- TiF2 adsorbed on Al-terminated γ-TiAl(110) precovered with 17.5 Al per nm², 1.37 nm² cell: rev-vdW-DF2 net charge of the adsorbed species by Bader analysis -0.20 e, change in surface work function after adsorption 0.24 eV, highest unscaled harmonic adsorbate frequency ω_max 678 cm^-1